Simulation summary

Formula  System  Method  Dipole moment [D]  Average length of the Hf–N bonds [Å]  Average length of the Hf–C bonds [Å]
gaseous Hf(C14H20NSi2)(NMe2) (C14H20NSi2 has SMILES C[Si](C)([N-][Si](C)(C)[c-]1cccc1)[c-]1cccc1)  from the crystal with space group P21/c, 4 formula units per primitive cell, hypothetical packing copied from the Zr analogue  rev-vdW-DF2  0.99  2.105  2.520